Simulation summary

Q: What does LAK on r2SCAN geometries give for a Ga atom (neighbours O at 1.88, 1.89, 1.92, 2.02 and 2.30 Å; H at 1.90 Å; nearest metal Zn at 2.84 Å; 1.9 Å from the defect) at an O vacancy holding one H (charge 0; as H on metal; the missing O was bonded to 3 Ga; nearest metals Ga at 1.8 Å, Ga at 2.0 Å, Ga at 2.1 Å, Ga at 3.2 Å and Ga at 3.4 Å) in a-GaZnO (Ga:Zn = 5:1) (remark: not checked against measurements; a learned potential made the glass; it may ionize in a larger cell; the isotropic part lacks core polarization; this form is never the stable one in HSE06)?
A: The ⁶⁹Ga isotropic HFC constant is 96.0 MHz, the smallest-magnitude ⁶⁹Ga A-tensor principal value is 90.0 MHz, the intermediate-magnitude ⁶⁹Ga A-tensor principal component is 91.0 MHz and the ⁶⁹Ga HFC tensor principal value of greatest magnitude is 106 MHz.

Task: estimate the LAK on r2SCAN geometries result for a Ga atom (neighbours O at 1.81, 1.82, 1.87 and 1.92 Å; nearest metal Zn at 2.88 Å; 4.72 Å from the defect) at an O vacancy (charge +1; the missing O was bonded to 1 In, 1 Ga and 1 Zn; nearest metals In at 2.3 Å, Zn at 2.6 Å, Zn at 2.8 Å, Ga at 2.9 Å and In at 3.1 Å) in low-density amorphous InGaZnO4 (5.24 g/cm³) (remark: not checked against measurements; a learned potential made the glass; it may ionize in a larger cell; the isotropic part lacks core polarization; this form is never the stable one in HSE06).
Answer: ⁶⁹Ga isotropic HFC constant 82.0 MHz, smallest-magnitude ⁶⁹Ga A-tensor principal value 78.6 MHz, intermediate-magnitude ⁶⁹Ga A-tensor principal component 78.8 MHz and ⁶⁹Ga HFC tensor principal value of greatest magnitude 88.6 MHz

Task: estimate the r²SCAN result for a Ga atom (neighbours O at 1.82, 1.85, 1.89 and 1.96 Å; nearest metal Zn at 2.87 Å; 1.78 Å from the defect) at an O vacancy (charge +1; the missing O was bonded to 3 Ga; nearest metals Ga at 1.6 Å, Ga at 1.8 Å, Ga at 1.9 Å, Ga at 3.3 Å and Zn at 3.5 Å) in a-GaZnO (Ga:Zn = 2:1) (remark: not checked against measurements; a learned potential made the glass; it may ionize in a larger cell; this method's Ga and In couplings were 30 to 70% too small in two measured radicals; the isotropic part lacks core polarization; this form is never the stable one in HSE06).
Answer: ⁶⁹Ga isotropic HFC constant 169 MHz, smallest-magnitude ⁶⁹Ga A-tensor principal value 165 MHz, intermediate-magnitude ⁶⁹Ga A-tensor principal component 166 MHz and ⁶⁹Ga HFC tensor principal value of greatest magnitude 176 MHz

Q: What does r²SCAN give for a Ga atom (neighbours O at 1.85, 1.89, 2.01 and 2.16 Å; nearest metal In at 3.00 Å; 1.78 Å from the defect) with the most spin in its sphere at an O vacancy (charge +1; the missing O was bonded to 1 In, 1 Ga and 1 Zn; nearest metals Ga at 1.8 Å, In at 2.3 Å, Zn at 2.6 Å, Ga at 3.4 Å and Zn at 3.5 Å) in a-InGaZnO (In:Ga:Zn = 2:1:1) (remark: not checked against measurements; a learned potential made the glass; it may ionize in a larger cell; this method's Ga and In couplings were 30 to 70% too small in two measured radicals; the isotropic part lacks core polarization; this form is never the stable one in HSE06)?
A: The ⁶⁹Ga isotropic HFC constant is 1801 MHz, the smallest-magnitude ⁶⁹Ga A-tensor principal value is 1747 MHz, the intermediate-magnitude ⁶⁹Ga A-tensor principal component is 1750 MHz and the ⁶⁹Ga HFC tensor principal value of greatest magnitude is 1904 MHz.

Q: What does r²SCAN give for a Ga atom (neighbours O at 1.90, 1.92, 1.95 and 2.02 Å; nearest metal Ga at 2.69 Å; 1.82 Å from the defect) with the most spin in its sphere at an O vacancy holding one H (charge 0; as H on metal; the missing O was bonded to 3 Ga; nearest metals Ga at 1.8 Å, Ga at 2.0 Å, Ga at 2.1 Å, Ga at 3.2 Å and Ga at 3.4 Å) in a-Ga2O3 (remark: not checked against measurements; a learned potential made the glass; this method's Ga and In couplings were 30 to 70% too small in two measured radicals; the isotropic part lacks core polarization; this form is never the stable one in HSE06)?
A: The ⁶⁹Ga isotropic HFC constant is 2056 MHz, the smallest-magnitude ⁶⁹Ga A-tensor principal value is 1991 MHz, the intermediate-magnitude ⁶⁹Ga A-tensor principal component is 1993 MHz and the ⁶⁹Ga HFC tensor principal value of greatest magnitude is 2184 MHz.

Task: estimate the HSE06 on r2SCAN geometries result for a Ga atom (neighbours O at 1.85, 1.85 and 1.88 Å; nearest metal Zn at 2.79 Å; 1.74 Å from the defect) with the most spin in its sphere at an O vacancy (charge +1; the missing O was bonded to 1 Ga and 2 Zn; nearest metals Zn at 1.7 Å, Ga at 1.7 Å, Zn at 2.3 Å, Zn at 2.6 Å and Ga at 3.3 Å) in a-InGaZnO (In:Ga:Zn = 1:3:6) (remark: not checked against measurements; a learned potential made the glass; this method's Ga and In couplings were 30 to 70% too small in two measured radicals; the isotropic part lacks core polarization; this form is never the stable one in HSE06).
Answer: ⁶⁹Ga isotropic HFC constant 1542 MHz, smallest-magnitude ⁶⁹Ga A-tensor principal value 1471 MHz, intermediate-magnitude ⁶⁹Ga A-tensor principal component 1473 MHz and ⁶⁹Ga HFC tensor principal value of greatest magnitude 1680 MHz

Q: What does r²SCAN give for a Ga atom (neighbours O at 1.85, 1.87, 1.92, 2.01 and 2.07 Å; nearest metal Ga at 2.80 Å; 5.24 Å from the defect) at an O vacancy (charge +1; the missing O was bonded to 2 In, 1 Ga and 1 Zn; nearest metals In at 2.0 Å, In at 2.0 Å, Ga at 2.2 Å, Zn at 2.5 Å and Zn at 3.6 Å) in a-InGaZnO (In:Ga:Zn = 1:3:2) (remark: not checked against measurements; a learned potential made the glass; this method's Ga and In couplings were 30 to 70% too small in two measured radicals; the isotropic part lacks core polarization; this form is never the stable one in HSE06)?
A: The ⁶⁹Ga isotropic HFC constant is 49.9 MHz, the smallest-magnitude ⁶⁹Ga A-tensor principal value is 48.1 MHz, the intermediate-magnitude ⁶⁹Ga A-tensor principal component is 48.5 MHz and the ⁶⁹Ga HFC tensor principal value of greatest magnitude is 53.1 MHz.

Task: estimate the LAK on r2SCAN geometries result for a Ga atom (neighbours O at 1.80, 1.81 and 1.90 Å; nearest metal Ga at 3.03 Å; 1.95 Å from the defect) with the most spin in its sphere at an O vacancy (charge +1; the missing O was bonded to 2 In and 1 Ga; nearest metals Ga at 2.0 Å, In at 2.3 Å, In at 2.4 Å, Ga at 2.9 Å and In at 3.5 Å) in amorphous In-Ga oxide (In:Ga = 3:1) (remark: not checked against measurements; a learned potential made the glass; it may ionize in a larger cell; the isotropic part lacks core polarization; this form is never the stable one in HSE06).
Answer: ⁶⁹Ga isotropic HFC constant 1250 MHz, smallest-magnitude ⁶⁹Ga A-tensor principal value 1203 MHz, intermediate-magnitude ⁶⁹Ga A-tensor principal component 1206 MHz and ⁶⁹Ga HFC tensor principal value of greatest magnitude 1341 MHz